First-principles data

We ran PET-OMAD-S+D3(BJ) (machine-learned potential) on As2SnSe5 [P1] (remark: without LO-TO splitting) and found that its highest zone-center phonon frequency is 263 cm-1.

We ran rev-vdW-DF2 on Au2CuSn [R3m] and found that its volume is 19.1 Å³/atom.

When CuPO2 [I-42d] is calculated with r²SCAN+D3(BJ)-ATM, the formation energy is -0.34 eV/atom.

We ran r²SCAN on beta-Sn (+3% uniaxial strain along [110]) and found that its mean transverse strain is -0.892 %.

When cubic Laves phase NbCr2 (+1% biaxial strain in the (001) plane) is calculated with DFT-LDA, the density of states within about 0.2 eV of the Fermi level is 1.194 states/eV per atom.

We ran GGA-PBEsol on FrTl2NbS4 [I-42m] (+0.8% uniaxial strain along [110]) and found that its calculated band gap is 2.35 eV.

We ran r²SCAN+D4 on Cu2GaBTe4 [I-4] and found that its calculated smallest direct gap is 1.294 eV.

We ran PBE0 on SrRuCdH6 [R3m] (remark: without LO-TO splitting) and found that its highest zone-center phonon frequency is 1883 cm-1.